DFT results

We ran DFT-r2SCAN on CaTa₂Ru₃ (space group P4/mmm, tetragonal) and found that its rigidity modulus is 86 GPa and its Young's modulus E is 216 GPa. We ran Boltzmann equation in r2SCAN+rVV10 on beryllium diphosphide (space group I4₁/amd, tetragonal) (temperature: 300) and found that its mean phonon Γ/ω at 300 K (r2SCAN BTE) is 0.23 % and its coherence fraction κ_C/(κ_P + κ_C) at 300 K from r2SCAN BTE calculations is 0.19 %. When the Ti₃Mn₂Hg(001) surface (space group P4/mmm, tetragonal) is calculated with DFT-r2SCAN, the specific surface energy is 1.38 J/m2. When Ag₂GaBO₄ (space group I4̄, tetragonal) is calculated with an optimally tuned hybrid with spin-orbit coupling, the theoretical band-gap energy is 3.43 eV. We ran DFT-r2SCAN on the (010) surface of RbAlSi3O8 (space group P-1) and found that its specific surface energy is 1.26 J/m2. When LuZnGaO₄ (space group R3m, rhombohedral) is calculated with r2SCAN0, of the electrons alone, at long wavelengths, the Δn is 0.020 and the refractive index is 1.874. When alpha-strontium metasilicate (space group C2/c, monoclinic) is calculated with DFT-r2SCAN, the rigidity modulus is 44 GPa and the Young's modulus E is 113 GPa. We ran Boltzmann equation in r2SCAN, with S's mass set to 30 on stannite-type CuZn₂InS₄ (temperature: 300, mass of: S, mass: 30.0) and found that its directionally averaged κ_L at 300 K from the r2SCAN phonon BTE with one element's mass altered is 13.65 W/m·K, its largest principal value of the r2SCAN BTE lattice thermal conductivity tensor at 300 K with the mass of one element artificially altered is 13.67 W/m·K, its κ_lat along the lowest-conductivity axis (T = 300 K, BTE, r²SCAN, mass of one atomic species changed) is 13.60 W/m·K, its lattice thermal conductivity anisotropy κ_max/κ_min at 300 K with one element's mass changed (BTE, r2SCAN) is 1.00, its direction-averaged κ_L at 300 K without isotope scattering (r2SCAN phonon BTE, modified atomic mass for one element) is 13.86 W/m·K and its average frequency-normalised phonon broadening at 300 K from Boltzmann transport in r2SCAN with a modified mass for one element is 1.30 %. We ran r2SCAN+rVV10 on tricalcium aluminate (space group R3̄, rhombohedral) and found that its theoretical Kane energy at the minimum direct band gap is 0.01 eV. When CdZnGe₂P₄ (space group I4̄, tetragonal) is calculated with DFT-HSE06, the theoretical minimum direct band gap is 1.96 eV. When CsPt2Se3 (space group R-3m) is calculated with DFT-r2SCAN, the lattice thermal conductivity along the most conductive direction at 300 K (BTE, r2SCAN) is 3.03 W/m·K. When CdZr₂O₅ (space group Cmcm, orthorhombic) is calculated with DFT-HSE06, the theoretical minimum direct band gap is 5.21 eV, the theoretical electronic band gap E_g with SOC included is 5.13 eV, the density ρ is 5.36 g cm⁻³ and the ΔE vs. competing phases is 25 meV atom⁻¹. We ran DFT-r2SCAN on the Zr₃Zn₃C(211) surface (space group Fd3̄m, cubic) and found that its specific surface energy is 1.90 J/m2. We ran DFT-r2SCAN on berthierite (FeSb₂S₄) and found that its net magnetic moment μ is 0.00 μB per atom. When ScTi₂N₂ (space group Immm, orthorhombic) is calculated with r2SCAN, from the optical spectrum, the ħω_p (Drude) is 3.98 eV. When rhodium metal is calculated with DFT-r2SCAN, the lowest principal value of ρ_e-ph at 300 K from r2SCAN with any correction for spin-orbit interaction is 4.58 μΩ·cm. We ran DFT-r2SCAN on hexagonal niobium diboride and found that its density ρ is 6.86 g cm⁻³, its ΔE vs. competing phases is 2 meV atom⁻¹, its atomization energy per atom is 7.00 eV atom⁻¹ and its electronic density of states at the Fermi level N(E_F) is 0.33 per eV per atom. Experiment gives it a density of 6.9 g/cm³ and a cohesive energy of 480.3 kcal/mol (derived from formation enthalpy at 298 K). When Ca₃In₄O₉ (space group Cmm2, orthorhombic) is calculated with DFT-r2SCAN, the net magnetic moment μ is 0.00 μB per atom. We ran DFT-r2SCAN on the (110) surface of NbMn (space group Pm-3m) (no spin) and found that its workfunction is 4.54 eV. We ran Boltzmann equation in the hybrid HSE06+D3 on zinc indium selenide (space group P3̄m1, trigonal) (temperature: 300) and found that its direction-averaged lattice thermal conductivity κ_lat at 300 K from the HSE06 phonon BTE is 3.64 W/m·K, its lowest principal lattice thermal conductivity (LTC) at 300 K from an HSE06 phonon BTE calculation is 0.96 W/m·K, its max-to-min anisotropy ratio of the phonon thermal conductivity at 300 K from HSE06 BTE calculations is 5.18, its average fractional linewidth Γ/ω at T = 300 K from the HSE06 phonon BTE is 3.11 % and its relative weight of the Wigner coherence term in κ_lat at 300 K (BTE with the HSE06 hybrid functional) is 3.41 %. When the (101) surface of Pd3Au2H (space group Imm2) is calculated with DFT-r2SCAN, the specific surface energy is 1.14 J/m2. When thortveitite-type Sc2Ge2O7 (space group C2/m) is calculated with MPB, on r2SCAN with the gap of HSE06, the shortest wavelength with anomalous dispersion in a waveguide is 609 nm. When two-layer pseudowollastonite (calcium metasilicate) is calculated with DFT-r2SCAN, the E_f is -3.26 eV atom⁻¹. Experimentally, it has a formation enthalpy of -377.4 kcal/mol (α (pseudowollastonite), 298 K). We ran r2SCAN+U on Sr2NiMoO6 (space group I4/m) and found that its thermal-conductivity-weighted median phonon mean free path Λ_50 at 300 K (Boltzmann transport, r2SCAN with Hubbard U) is 3.1 nm and its Γ_4ph/Γ_total of heat-carrying phonons at 300 K (r2SCAN+U, BTE) is 17.7 %.